DFT results

Formula & Symmetry & System & Theory & Remark & Result \\
\hline
Ba3Ta2O8 & R-3m & Ti substituting for Ta, 1 in 4 & r2SCAN+D3(BJ) & - & substitution energy 2.4 eV \\
Fr$_4$AuBr$_3$ & Cmmm & neutral Au vacancy, 32-site supercell, all Δμ = 0 relative to the elemental phases & SCAN+rVV10 & doubtful: it includes the strain energy of another functional's geometry & formation energy 0.7 eV \\
C14 TiCr$_2$ & P6$_3$/mmc & - & DFT-HSE06 & - & electronic density of states near the Fermi level (within about 0.4 eV) 0.433 states/eV per atom \\
MnFeCo$_2$ & I-4m2 & neutral Mn vacancy, 32 atoms per supercell & DFT-PBEsol & doubtful & max. atomic spin moment m$_s$ 2.321 μ_B \\
ordered PbS$_{0.5}$Se$_{0.5}$ & I4$_1$/amd & (110) surface, 6.4 Å slab & DFT-r2SCAN & - & E$_{surf}$ 0.6 J/m² \\
YCuSTe & P2$_1$/c & (010) surface, 11.0 Å slab & DFT-PBEsol & - & E$_{surf}$ 0.9 J/m² \\
ordered In$_{0.25}$Al$_{0.75}$P & P-4m2 & neutral In-on-Al antisite (site 2 of 4), 32-site supercell, all Δμ = 0 relative to the elemental phases & MACE-MPA-0+D3(BJ) (machine-learned potential) & - & formation energy 0.9 eV \\
Cd$_2$ZnSeTe$_2$ & Cmc2$_1$ & (010) surface, 7.6 Å slab & sX-LDA & - & VBM depth below vacuum 6.0 eV \\
In2AlPAs2 & I-4m2 & - & DFT-PBEsol & - & calculated smallest direct gap 0.594 eV \\
Cd$_3$Se$_2$Te & Cc & - & HISS & - & calculated band gap 1.8 eV \\
YbFe4Ge2 & P42/mnm & - & DFT-PBEsol & - & total magnetic moment per atom 0.6 μ_B/atom \\
SnAs & I4mm & (100) surface, 4.0 Å film & PET-OMat-S (machine-learned potential) & - & E$_{surf}$ 0.4 J/m² \\
Ir5In3 & Cmmm & neutral Ir vacancy (site 2 of 3), 32-atom cell & DFT-r2SCAN & - & electronic density of states near the Fermi level (within about 0.4 eV) 0.807 states/eV per atom \\
ordered Ta$_{0.5}$Nb$_{1.5}$C & Pmn2$_1$ & (100) surface, 7.7 Å slab & r2SCAN+rVV10 & - & electronic density of states near the Fermi level (within about 0.2 eV) 0.613 states/eV per atom \\
YbPtSb & F-43m & neutral Sb-on-Pt antisite, 24 atoms per supercell & HISS & - & electronic density of states near the Fermi level (within about 0.4 eV) 0.478 states/eV per atom \\
Au$_7$Sb$_3$ & P-1 & - & DFT-r2SCAN & - & electronic density of states near the Fermi level (within about 0.4 eV) 0.351 states/eV per atom \\